We ran MACE-MPA-0 (machine-learned potential) on Cr1 N2 Ta1 (Pmm2) and found that its K0 is 275 GPa.

When η2-AlCu (+1.2% axial strain in the [001] direction) is calculated with PET-MAD-S 1.6 (machine-learned potential), the elastic strain energy is 0.933 meV/atom and the uniaxial stress (+ tensile, − compressive) is 1.805 GPa.

We ran PET-OMat-S (machine-learned potential) on chalcopyrite cadmium silicon diarsenide (remark: without LO-TO splitting) and found that its highest optical phonon frequency at Γ is 368 cm-1.

We ran PBEsol on ordered In₀.₄Al₀.₆As (R3m) (biaxially strained by -4.5% in the (0001) plane, cell otherwise fixed) and found that its average nearest-neighbor distance ⟨dNN⟩ is 2.426 Å, its shortest As–neighbor distance in the first coordination shell is 2.394 Å and its d_max from As to its first coordination shell is 2.570 Å.

We ran PBE on Al6 Cu1 Pt2 (I4/mmm) (+1.5% biaxial strain parallel to (001)) and found that its D(E) averaged from about 0.2 eV below to about 0.2 eV above EF is 0.369 states/eV per atom and its mean in-plane stress σ∥ (positive = tensile) is 2.215 GPa.

When C2 In2 Mn3 Ru3 (P4mm) (shear strain of +1.2% between the [001] and [110] directions) is calculated with PBEsol, the average nearest-neighbor distance ⟨dNN⟩ is 2.132 Å, the shortest Ru–neighbor distance in the first coordination shell is 1.976 Å and the d_max from Ru to its first coordination shell is 2.087 Å.

We ran r2SCAN on ordered Hf₀.₅Zr₀.₅N (Pmmn) and found that its D(E) averaged from about 0.2 eV below to about 0.2 eV above EF is 0.222 states/eV per atom.

When inverse Heusler Mn₂CoSi (F4̄3m) is calculated with PBEsol, the magnetic moment is 0.75 μB per atom.

When ordered Sc₀.₈In₀.₂N (R3̄m) is calculated with BLYP, the directionally averaged hole effective mass (harmonic mean) is 0.417 mₑ.

When ordered SnS₀.₆Se₁.₄ (Cm) (+1.6% biaxial strain parallel to (010)) is calculated with PET-OMat-S+D3(BJ) (machine-learned potential), the elastic strain energy is 2.842 meV/atom and the mean in-plane stress σ∥ (positive = tensile) is 1.126 GPa.

When epsilon-diindium trisulfide (+0.8% biaxial strain parallel to (0001)) is calculated with PBE, the lattice strain perpendicular to the (0001) planes is -0.704 %.

We ran PBEsol on MoWN2 (P-6m2) (+1% biaxial strain in the (0001) plane) and found that its mean atomic volume is 10.2 Å³/atom.